* surface step RuCl(CO)$_2$(ads) → Ru(CO)$_2$(ads) + Cl(ads) on CsCl-structured RuSi(110) with mixed Ru/Si termination: rev-vdW-DF2 (remark: the saddle is mainly another motion than the bond's breaking) Ru-Cl distance in the transition state (breaking bond) 3.82 Å, magnitude of the transition state's imaginary frequency (rigid slab) 27 cm-1, net Bader charge on the adsorbate in the transition state -1.26 e, zero-point correction to the forward barrier -0.03 eV